When the reaction Hf* + 4 Cl* + 2 NH3(g) → Hf vacancy + HfCl2(NH2)2(g) + 2 HCl(g) at a top Hf atom (originally bonded to 4 O and 3 Cl) on Cl-covered monoclinic HfO₂(-111), 9.2 Cl atoms/nm² (1.31 nm² cell) is calculated with ωB97M-V//r²SCAN+rVV10 (remark: r2SCAN+rVV10 missed its lab check on which materials etch; includes the strain of a crowded layer; may include a rearrangement of the surface), the energy of the overall reaction per atom removed is 3.59 eV. We ran harmonic transition-state theory on RPBE//rev-vdW-DF2 on the reaction H2* → 2 H* on Si-terminated IrSi(011) (axes b < a < c) precovered with 15.3 Si per nm² (1.57 nm² cell) (remark: the layer is metastable) and found that its common logarithm of the reaction probability per molecule striking the surface from the gas at 300 °C is -7.7. We ran rev-vdW-DF2 on Hf(NH₂)Br₄* dissociation to Hf(NH₂)Br₃* + Br* on the HfN(100) surface exposing both Hf and N (remark: this method puts whole depositions too far uphill) and found that its Δ_rE for separately adsorbed species is -0.61 eV. When the reaction Ru(Me-amd)2(CO)2* → Ru(Me-amd)(CO)2* + Me-amd* on Ru(0001) precovered with 1.3 Me-amd per nm² (1.59 nm² cell, Me-amd: N,N'-dimethylacetamidinate) is calculated with rev-vdW-DF2 (remark: this method missed its lab check on clean surfaces' barriers; the search may have missed a lower arrangement of the layer; the clean surface was searched harder than the layer; it binds differently on the clean surface), the coverage-induced shift of the transition-state energy from its clean-surface value, both relative to the gas phase is 0.55 eV. When the elementary step Zr(C₂H₄)I₃* → ZrI₃* + C₂H₄* on the Al-terminated D0₂₃-ZrAl₃(110) slab is calculated with r²SCAN+rVV10//rev-vdW-DF2 (remark: the same calculation in rev-vdW-DF2 missed its lab check; no saddle was found on the path), the ΔE_max of the proposed path vs. adsorbed reactant is 0.73 eV. When Mg substituting for one Ti atom 4.2 Å beneath the Si-terminated (021) surface of C49-TiSi₂ (axes a < c < b) is calculated with BEEF-vdW on rescaled rev-vdW-DF2 geometries (remark: the same calculation in rev-vdW-DF2 missed its lab check on pure metals; the real surface would probably be partly covered by its own adatoms), the substitution energy E_sub (Mg on the Ti site, elemental solid reference states) is 2.98 eV and the energy change on moving the impurity to this site from an equivalent site 4.5 Å below the surface is 0.06 eV. We ran r²SCAN ΔSCF on r²SCAN+rVV10 geometries on an N atom (bonded to 2 C and Sn, and to Zr of the surface; one of 2 alike) of intact adsorbed Sn(NMe2)4 on hydroxylated m-ZrO₂(-111) at a bridging OH coverage of 4.5 nm⁻² (coverage 0.75 per nm²) (remark: not checked against measurements; a bond of the surface opens) and found that its N 1s core-level shift (CLS) referenced to N with 2 C and one Sn as bonded neighbors in the isolated Sn(NMe2)4 molecule is -0.47 eV, its initial-state N 1s binding-energy shift vs. N bound to 2 C and Sn in gas-phase TDMASn is 0.85 eV and its screening contribution to the N 1s binding-energy shift relative to N bonded to 2 C and Sn in tetrakis(dimethylamido)tin vapour is -1.32 eV. We ran r²SCAN on the Zr–F complex (ZrLa–FO) in A-type lanthanum sesquioxide (in its lowest form at each charge) (remark: not checked against measurements) and found that its transition level ε(+1/+2) measured from the VBM is 3.86 eV, its pressure derivative of the (+2/+1) level position above the valence-band maximum is 2 meV/GPa and its linear pressure coefficient of E_CBM − ε(+2/+1) is 0 meV/GPa. We ran HSE06 on r²SCAN geometries on a Ga atom (bonded to 4 O at 1.81 to 1.89 Å) (the 4th highest in coupling of 4 such) in amorphous oxide with a metal composition of In:Ga:Zn = 1:4:1 (defect-free, quenched sample 3) (remark: such values missed their lab check; a learned potential made the glass; the sign means little, as η is near 1) and found that its ⁷¹Ga quadrupole coupling C_Q (eQV_zz/h) is -17.3 MHz. When an extra N atom in amorphous Ta50Si20N30 (in one cell, at the highest saddle of the easiest endless path, with nearby atoms Si 1.70, Si 1.78, Ta 2.11, Ta 2.19 Å away, without zero-point energy) is calculated with RPBE on rescaled r²SCAN geometries (remark: not checked against measurements; the glass itself settled at a site, which makes this unsure; exchange with the host's own atoms wasn't searched, and may be easier; for H in metallic glasses such barriers are mostly above the measured ones; a learned potential made the glass), the diffusivity activation energy (E_a) is 2.29 eV. When a Ni interstitial defect (Niᵢ) in Al₇BN₈ [Cm] (an ordered alloy) is calculated with DD-RSH-CAM, the shortest Ni–N bond length, q = +2 is 1.92 Å, the shortest Ni–B bond length, q = +1 is 1.89 Å, the shortest Ni–B bond length, q = 0 is 1.85 Å, the shortest Ni–B bond length, q = -1 is 1.93 Å and the shortest Ni–B bond length, q = -2 is 1.99 Å. We ran G0W0@ωB97X-D3(BJ)//ωB97X-D3(BJ) on gaseous Al(NEtMe2) (name: (ethyldimethylamine)aluminium) (remark: not checked against measurements) and found that its binding energy of occupied level 1 counted down from the HOMO, degenerate levels counted once is 4.8 eV, its binding energy of occupied level 2 counted down from the HOMO, degenerate levels counted once is 7.7 eV, its binding energy of occupied level 3 counted down from the HOMO, degenerate levels counted once is 8.5 eV, its binding energy of occupied level 4 counted down from the HOMO, degenerate levels counted once is 11.3 eV, its binding energy of occupied level 5 counted down from the HOMO, degenerate levels counted once is 11.5 eV and its binding energy of occupied level 6 counted down from the HOMO, degenerate levels counted once is 13.1 eV. When the second saddle point on the aqueous HF₂⁻/NH₄⁺ cleavage path of the Si-O bond of Si(OSiH₃)₃-OSiH₃ (cluster model of SiO₂), HF₂⁻ attacking (3 further explicit waters, etchant at 1 mol/L, its parts already together, associative path; at this point: Si-O breaks and 2 H transfers) is calculated with B3LYP-D4/C-PCM, the distance between the central Si and the leaving O is 1.903 Å and the imag. freq. (abs. value) is 582 cm-1. When the etch step (*O)3Si(OH) + HF(g) + HF(g) → (*O)3SiF + HF(g) + H2O(g) (HF replacing OH, with a second HF as the proton's relay) on amorphous SiO₂ surface with an OH density of 4.1 nm⁻² (at a site where one Si atom starts bonded to O at 1.59, O at 1.61, O at 1.64, O at 1.65 Å, 1.45 nm² cell) is calculated with RPBE//r²SCAN+rVV10 (remark: r2SCAN+rVV10 missed its lab check on barriers; one patch of a glass that a learned potential made; one site of one small amorphous model; the surface is metastable, as it has a lower form), the activation energy from the adsorbed state is 1.50 eV, the transition-state energy relative to the separated reactants is 0.69 eV, the activation energy of the reverse reaction, measured from the adsorbed products is 1.11 eV and the overall barrier including desorption (largest rise from any state to a later one) is 1.50 eV. When SiCl₂F* dissociation to SiCl₂* + F* on the CoSi₂(110) surface exposing both Co and Si is calculated with rev-vdW-DF2 (remark: this method missed its lab check), the forward activation barrier from the adsorbed reactant is 0.47 eV. When an O vacancy with added F near the interface of SiO2 on Si(001) (model 3) (0.3 Å into the Si from interface 1) is calculated with TASK (remark: one site in one model; the same calculation in HSE06 missed its lab check), the (+1/-1) charge transition level above the Si VBM is 0.70 eV.